Task: estimate the r²SCAN+rVV10 with HSE06 band edges result for Pd(111) on MgTiO3(10−14) (ilmenite structure).
Answer: n-type Schottky barrier height 1.68 eV

Task: estimate the r²SCAN with HSE06 band edges result for CdS(10-10) with a Sn overlayer (remark: this method failed a lab check: a barrier's change between two contacts on one III–V crystal; this method failed a lab check: a barrier's change between two nitrides or other such compounds on Si or Ge).
Answer: n-type Schottky barrier height -0.06 eV and p-type Schottky barrier height 2.22 eV